Calculated properties

r2SCAN, of the electrons alone, at long wavelengths predicts that tetragonal BaSe₃ (No. 113) has a birefringence of 0.054 and a refractive index of 2.695.